Computed values

At the r2SCAN level, Cu solute atom in the [001]-tilt Σ5 (210) symmetric grain boundary of bcc W (replacing W at the most open boundary site, coverage of one solute atom per 0.90 nm²) (remark: this method missed its lab check) shows a segregation energy from a substitutional site in bulk W (negative if bound) of -0.39 eV.